Calculated properties

compound & case & theory & remark & result \\
\hline
amorphous In-Zn-O with In:Zn = 1:1 & Zn atom (neighbours O at 1.92, 1.94, 2.06 and 2.24 Å; nearest metal Zn at 3.12 Å; 1.92 Å from the defect) at an O vacancy (charge +2; the missing O was bonded to 1 In and 3 Zn; nearest metals Zn at 1.9 Å, In at 2.1 Å, Zn at 2.2 Å, Zn at 3.1 Å and Zn at 3.2 Å) & HSE06 on r2SCAN geometries & such values missed their lab check; a learned potential made the glass & ⁶⁷Zn quadrupole coupling constant (C_Q) 51.1 MHz; EFG tensor asymmetry 0.52 \\
amorphous In-Ga-Zn oxide (In:Ga:Zn = 1:3:6) & Zn atom (bonded to 4 O; 1.97 Å from the defect) at an O vacancy (charge +2; the missing O was bonded to 2 Ga and 1 Zn; nearest metals Ga at 1.8 Å, Zn at 2.0 Å, Ga at 2.7 Å, Zn at 3.0 Å and Zn at 3.5 Å) & HSE06 on r2SCAN geometries & such values missed their lab check; a learned potential made the glass; includes a lasting rearrangement of the glass & ⁶⁷Zn quadrupole coupling constant (C_Q) 37.5 MHz \\